Simulation summary

IrBa2O6 (P6_3mc, no. 186), neutral iridium vacancy, 54 atoms per supercell by OFR2 → mean density of states in a window of roughly ±0.4 eV centred on EF 0.549 states/eV per atom